First-principles data

bare (110) face of molybdenum, reaction [C4H9S]* + MoO2Br2 → Br* + [C4H9S]MoO2Br* at a full inhibitor layer of butanethiol (bound by BuSH → C4H9S* + ½ H2; 5.9 per nm²), 1.54 nm² supercell; r2SCAN+rVV10 (remark: not checked against measurements; other bonds change too); reaction energy from the separated reactants to the adsorbed products: -2.55 eV; E(separated products) − E(separated reactants): 2.52 eV
clean (100)-oriented TiN surface, reaction Ru(tmm)(CO)3 → Ru(tmm)(CO)2* + CO* (Ru(tmm)(CO)3 = tricarbonyl(trimethylenemethane)ruthenium) at a full inhibitor layer of 1,3-dimethylimidazol-2-ylidene (bound by IMe → C5H7N2* + ½ H2; 3.4 per nm²), 1.78 nm² supercell; r2SCAN+rVV10 (remark: not checked against measurements; an unconfirmed saddle; its electronic state is in doubt); apparent activation energy relative to the separated reactants: 0.36 eV; surface reaction barrier starting from the adsorbed state: 1.09 eV; transition-state energy difference between the inhibited and uninhibited surfaces (inhibited − uninhibited, each at its best site): 1.13 eV
bare Ru(0001), (cyclopentadienyl)tris(dimethylamido)hafnium adsorbed on a full inhibitor layer of butyl(dimethylamino)dimethylsilane (bound by SiMe2(nBu)(NMe2) → SiC8H20N* + ½ H2; 1.9 per nm²), 1.57 nm² cell, gas at 10 Pa; transition-state theory on r2SCAN+rVV10 (remark: not checked against measurements; with estimated vibrations); common logarithm of the fraction of sites occupied by the intact molecule at equilibrium at 250 °C, disregarding reactions: -8.6
amorphous SiO2 with 4.1 OH per nm², reaction O-H* + Ru(tmm)(CO)3 → O-Ru(CO)3(tmm·H)* (Ru(tmm)(CO)3 = tricarbonyl(trimethylenemethane)ruthenium) at a full inhibitor layer of (dimethylamino)dimethyl(3,3,3-trifluoropropyl)silane (bound by SiMe2(C2H4CF3)(NMe2) + H* → SiC5H10F3* + C2H7N; 2.1 per nm²), less one molecule per cell,, 1.45 nm² cell, gas at 10 Pa; transition-state theory on optB88-vdW//r2SCAN+rVV10 (remark: not checked against measurements; one patch of a glass that a learned potential made; the slab has a lower form; with estimated vibrations); Arrhenius activation energy of the reaction from the adsorbed state at 250 °C: 1.21 eV; log10 of the rate constant from the adsorbed state in s⁻¹ at 250 °C: 0.5; log10 of the backward rate constant (s⁻¹) at 250 °C: 1.7; log10 of the site-normalized forward reaction rate in s⁻¹ at 250 °C, treating the reaction as irreversible: -5.0
a-Al2O3 with a surface OH coverage of 7.2 per nm², Mo(CO)6 adsorbed on a full inhibitor layer of trimethoxy(phenyl)silane (bound by SiPh(OMe)3 + H* → SiC8H11O2* + CH4O; 1.8 per nm²), 1.11 nm² supercell; ωB97M-V//r2SCAN+rVV10 (remark: not checked against measurements; one patch of a glass that a learned potential made; the slab has a lower form); adsorption energy for molecular (undissociated) adsorption, negative if favourable: -0.72 eV
bare (110) face of tungsten, reaction C2H5S* → C2H5* + S* at a full inhibitor layer of diethyl disulfide (bound by Et2S2 → 2 C2H5S*; 2.7 per nm²), 1.48 nm² supercell; transition-state theory on rev-vdW-DF2//r2SCAN+rVV10 (remark: r2SCAN+rVV10 missed its lab check on layers' densities and losses; the loss may only thin the layer; the product can fall back, so it assumes a further step that takes 1 s; the products may lie far above their lowest places; with estimated vibrations); log10 of the site-normalised net rate (s⁻¹) at 150 °C, parallel reactions not considered: 9.2; log10 of the site-normalised net rate (s⁻¹) at 250 °C, parallel reactions not considered: 7.4; log10 of the site-normalised net rate (s⁻¹) at 350 °C, parallel reactions not considered: 6.2; log10 of the site-normalised net rate (s⁻¹) at 450 °C, parallel reactions not considered: 5.2
Ru(chd)(CO)2*-decorated amorphous HfO2 (6.7 OH per nm²), made by Ru(chd)(CO)3 → Ru(chd)(CO)2* + CO, H2 adsorbed, 1.19 nm² supercell; r2SCAN+rVV10 (remark: not checked against measurements; one patch of a glass that a learned potential made); adsorption energy for molecular (undissociated) adsorption, negative if favourable: -0.10 eV
disordered RuO2 on Ru(0001) with an OH density of 3.8 nm⁻² (ruthenium native-oxide model), reaction Ru(tmm)(CO)3 → Ru(tmm)(CO)2* + CO (Ru(tmm)(CO)3 = tricarbonyl(trimethylenemethane)ruthenium) at a full inhibitor layer of pyridine (bound by pyridine → pyridine*; 1.9 per nm²), 1.57 nm² supercell; optB88-vdW//r2SCAN+rVV10 (remark: not checked against measurements; its electronic state is in doubt; one patch of a glass that a learned potential made; the reference layer relaxed to a lower form); E(separated products) − E(separated reactants): 0.50 eV